Computed values

Q: What does PBEsol give for interfacial diffusion of In along the N-terminated Cu(111)–TiN(111) coincidence boundary (coincidence-site match of 4:3 surface cells, θ = 30°, TiN strain -2.4%, -2.4%) (remark: the same calculation in r2SCAN missed its lab check; an idealized interface)?
A: The energy of the substitutional In above the most stable state of In there is 0.00 eV and the energy of the pair of substitutional In and a vacancy on Cu sites above the most stable state of In there is 0.12 eV.